Computed values

1. AlN, native nitrogen interstitial adjacent to scandium on the aluminum site, charge +2, spin 1/2, about Cs symmetry, nucleus: N with 3 Al at 1.86 to 1.91 Å and 1 Sc at 2.02 Å, 2.8 Å from the atom with the most spin, mean of 2 alike: HSE06 hybrid DFT principal component of A(¹⁴N) with the smallest absolute value 0.50 MHz, intermediate-magnitude principal value of the ¹⁴N hyperfine tensor 0.53 MHz, largest-magnitude principal component of the nitrogen-14 hyperfine interaction 3.80 MHz, core spin-polarisation contribution to the ¹⁴N Fermi contact term -0.90 MHz
2. wurtzite GaN (P63mc), Rh on Ga's site, charge 0, spin 1, about C3v symmetry, nucleus: N with 3 Ga at 1.92 to 1.95 Å and 1 Rh at 2.07 Å, 2.07 Å from the atom with the most spin, mean of 3 alike: HSE06 hybrid DFT principal component of A(¹⁴N) with the smallest absolute value 7.96 MHz, intermediate-magnitude principal value of the ¹⁴N hyperfine tensor 10.9 MHz, largest-magnitude principal component of the nitrogen-14 hyperfine interaction 19.5 MHz, core spin-polarisation contribution to the ¹⁴N Fermi contact term -4.24 MHz
3. β-Si$_{3}$N$_{4}$, silicon antisite on the nitrogen site adjacent to carbon on the nitrogen site, charge +1, spin 1/2, on the N site with 3 Si at a mean 1.73 Å and the N site with 3 Si at a mean 1.73 Å, about C1 symmetry, nucleus: N with 3 Si at 1.70 to 1.76 Å, 2.81 Å from the atom with the most spin: HSE06 hybrid DFT (remark: this charge is never the stable one) principal component of A(¹⁴N) with the smallest absolute value 7.31 MHz, intermediate-magnitude principal value of the ¹⁴N hyperfine tensor 7.49 MHz, largest-magnitude principal component of the nitrogen-14 hyperfine interaction 24.7 MHz, core spin-polarisation contribution to the ¹⁴N Fermi contact term -5.52 MHz
4. HfO$_{2}$ (Pca2$_{1}$, orthorhombic), hydrogen interstitial adjacent to nitrogen on the oxygen site, charge -1, spin 1/2, on the O site with 3 Hf at a mean 2.10 Å, about C1 symmetry, nucleus: N with 1 H at 1.02 Å and 3 Hf at 2.09 to 2.24 Å, part of the defect, 3.46 Å from the atom with the most spin: HSE06 hybrid DFT (remark: this charge is never the stable one; the electron may be partly the host's own) principal component of A(¹⁴N) with the smallest absolute value 0.13 MHz, intermediate-magnitude principal value of the ¹⁴N hyperfine tensor -0.22 MHz, largest-magnitude principal component of the nitrogen-14 hyperfine interaction -0.30 MHz, core spin-polarisation contribution to the ¹⁴N Fermi contact term -0.03 MHz
5. ZnO, nitrogen on the oxygen site adjacent to silver on the zinc site, charge +1, spin 1/2, about Cs symmetry, nucleus: N with 1 O at 1.27 Å, 1 Zn at 1.99 Å and 1 Ag at 2.12 Å, part of the defect and with the most spin: HSE06 hybrid DFT (remark: this charge is never the stable one; the ground state is unsure) principal component of A(¹⁴N) with the smallest absolute value 22.1 MHz, intermediate-magnitude principal value of the ¹⁴N hyperfine tensor -31.8 MHz, largest-magnitude principal component of the nitrogen-14 hyperfine interaction 87.4 MHz, core spin-polarisation contribution to the ¹⁴N Fermi contact term -55.6 MHz
6. h-BN, nitrogen antisite on the boron site adjacent to beryllium on the boron site, at the measured lattice, charge 0, spin 1/2, about Cs symmetry, nucleus: N with 3 B at 1.43 to 1.44 Å, 2.89 Å from the atom with the most spin: HSE06 hybrid DFT principal component of A(¹⁴N) with the smallest absolute value -0.35 MHz, intermediate-magnitude principal value of the ¹⁴N hyperfine tensor -0.72 MHz, largest-magnitude principal component of the nitrogen-14 hyperfine interaction 4.55 MHz, core spin-polarisation contribution to the ¹⁴N Fermi contact term -1.77 MHz
7. MgO (Fm-3m), N on O's site next to a vacancy of Mg, charge -1, spin 1, about C2v symmetry, nucleus: N with 5 Mg at 2.19 to 2.24 Å, part of the defect and with the most spin: HSE06 hybrid DFT principal component of A(¹⁴N) with the smallest absolute value -25.8 MHz, intermediate-magnitude principal value of the ¹⁴N hyperfine tensor 31.8 MHz, largest-magnitude principal component of the nitrogen-14 hyperfine interaction 35.2 MHz, core spin-polarisation contribution to the ¹⁴N Fermi contact term -39.1 MHz
8. Si2N2O (Cmc21), B on Si's site next to O on N's site, charge -1, spin 1/2, about C1 symmetry, nucleus: N with 1 B at 1.54 Å and 2 Si at 1.70 to 1.71 Å, 1.54 Å from the atom with the most spin: HSE06 hybrid DFT (remark: this charge is never the stable one) principal component of A(¹⁴N) with the smallest absolute value 10.6 MHz, intermediate-magnitude principal value of the ¹⁴N hyperfine tensor 10.8 MHz, largest-magnitude principal component of the nitrogen-14 hyperfine interaction 18.2 MHz, core spin-polarisation contribution to the ¹⁴N Fermi contact term -1.81 MHz